{"formula": "cubic TaWO6", "sg": "Fm-3m", "xc": "DFT-r2SCAN", "unscreened plasma energy of free electrons [eV]": 2.27, "lowest plasmon [eV]": 1.06, "width of clear window above plasmon [eV]": 1.65, "sunlight absorbed by an opaque piece [%]": 78, "daylight through a 10 nm film [%]": 93, "mean interband ε2 from 800 to 2500 nm": 0.81}
{"formula": "hexagonal LaZrAu2Ga2", "sg": "P-6m2", "xc": "DFT-r2SCAN", "unscreened plasma energy of free electrons [eV]": 3.39, "least unscreened plasma energy over polarisations [eV]": 3.14, "lowest plasmon [eV]": 13.16, "sunlight absorbed by an opaque piece [%]": 49, "daylight through a 10 nm film [%]": 24, "width of hyperbolic range [eV]": 0.00}